LaRhI (P-3m1) by DFT-r2SCAN => volume 33 Å³ per atom
Mn2In2O7 (Fd-3m), temperature: 300, mass of: In, mass: 29.0 by Boltzmann equation in r2SCAN, with In's mass set to 29 (remark: without scattering by spins) => mean lattice thermal conductivity at 300 K by the Boltzmann equation in r2SCAN, with one element's mass changed 4.80 W/(m K), lattice thermal conductivity in its best direction at 300 K by the Boltzmann equation in r2SCAN, with one element's mass changed 4.80 W/(m K), lattice thermal conductivity in its worst direction at 300 K by the Boltzmann equation in r2SCAN, with one element's mass changed 4.80 W/(m K), ratio of the best direction's lattice thermal conductivity to the worst's at 300 K by the Boltzmann equation in r2SCAN, with one element's mass changed 1.00, mean lattice thermal conductivity with one isotope of each element at 300 K by the Boltzmann equation in r2SCAN, with one element's mass changed 4.80 W/(m K), lattice thermal conductivity along a at 300 K by the Boltzmann equation in r2SCAN, with one element's mass changed 4.80 W/(m K)
Sc4Pt3Ga (Im-3m) by DFT-r2SCAN => formation energy -1.1 eV per atom
Fe5Ni4 (I4/mmm) by DFT-r2SCAN => magnetic moment 1.9 μB per atom
Mn4Fe2Ga3 (P-3m1) by r2SCAN+DMFT at 600 K with a fixed double counting => daylight transmittance of a metal's 10 nm film by DMFT 23 %, paramagnet's gap in DMFT's optics 0.0 eV, weight of the conductivity under 0.5 eV by DMFT, as a share of the bands' 62 %, absorption coefficient at 5000 nm by DMFT 22.2 per μm, reflectance at 5000 nm by DMFT 80 %, solar absorptance of a flat surface by DMFT 43.1 %
CaBiSe2Br (C2/m), wavelength: 355, thickness: 2000, diameter: 80, bias: 5, gap: HSE06, bands: semilocal, electron mobility: 30 by AMSET (on r2SCAN's bands) (remark: with an input set by hand) => mobility of holes in the photodiode 2.0 cm²/(V s)
rhombohedral LaWN3 by r2SCAN's bands fitted to HSE06's (with spin-orbit coupling) => band gap of the bands used, in HSE06 with spin-orbit coupling 1.91 eV
Ba4Zr3O10 (I4/mmm) by an optimally tuned hybrid with spin-orbit coupling => theoretical band gap 5.3 eV
WC-type HfS (20-21) by r2SCAN+rVV10 => surface energy 2.1 J/m²
Zr2Ni6Cu (011) (C2/m), NM calculation by DFT-r2SCAN => surface energy 2.4 J/m²
SbTe (P-3m1) by DFT-r2SCAN => plasma frequency along b 0.51 eV, plasma frequency along c 0.28 eV, mean plasma frequency within the layers in r2SCAN 0.51 eV
Rb2NiAuO4 (001) (Amm2) by DFT-r2SCAN => surface energy 0.3 J/m²
CoPdAs4 (P2/m) by DFT-r2SCAN => phonon-limited resistivity at 300 K 38 μΩ cm
AsTe3 (R-3m) by r2SCAN+rVV10, with independent particles => film's extinction coefficient k at 193 nm 0.43, film's refractive index n at 193 nm 1.66
Nd5CoTe2 (I4/mcm) by DFT-r2SCAN => volume 30 Å³ per atom
Ba2TeCl2 (P-3m1) by r2SCAN+rVV10 => density 4.29 g/cm³, energy above competing phases 18 meV/atom, cohesive energy 4.56 eV/atom